Calculated properties

When intermetallic Ta<sub>2</sub>OsIr in P4/mmm is calculated with DFT (PBEsol), the net moment is 0.0 μB/atom. When HgCo<sub>4</sub>Te<sub>4</sub> (mercury cobalt telluride) in I4/mmm is calculated with r²SCAN+rVV10, the net moment is 0.0 μB/atom.